Calculated properties

Q: What does PBE+D3 give for cubic cesium silver antimony bromide?
A: The elastic constant C44 is 10.42 GPa, the Hill-averaged Poisson ratio is 0.310, the isotropic aggregate V_P is 3.061 km s⁻¹, the polycrystalline transverse sound velocity is 1.607 km s⁻¹ and the Θ_D (elastic) is 161.6 K.